Computed values

NbMoNi6 (space group Pmm2, no. 25) by DFT-r2SCAN -> phonon energy ħω below which 50% of the resistivity ρ(77 K) arises 20 meV
DyRuAsO (space group P4/nmm, no. 129) by DFT-r2SCAN -> phonon energy ħω below which 50% of the resistivity ρ(77 K) arises 8.8 meV